formula & symmetry & theory & density of states within about 0.4 eV of the Fermi level [states/eV per atom] \\
\hline
Sc2Ir2O7 & Fd-3m, No. 227 & HSE06 hybrid DFT & 0.370 \\